Simulation summary

| compound | symmetry | functional | remark | result |
|---|---|---|---|---|
| ZnGa2O4 | #74 | GGA-PBEsol | doubtful | hole mass (harmonic mean over directions) 1.665 m_e |
| LuGeS | #129 | MACE-MPA-0 (machine-learned potential) | - | bulk modulus 91 GPa |